Cd2ZnSeTe2 (space group Cm)
functional: Stillinger-Weber (force field)
GH: 23.81 GPa
aggregate Young's modulus Y (VRH): 61.81 GPa
Voigt-Reuss-Hill Poisson ratio ν_VRH: 0.298
speed of sound (longitudinal, polycrystalline): 3.784 km/s
S-wave velocity of the polycrystalline material: 2.029 km/s
Debye temperature from elastic constants: 217.4 K

La3YO (space group Pm-3m), at 1 GPa
functional: DFT-LDA
V/N: 25.9 Å³/atom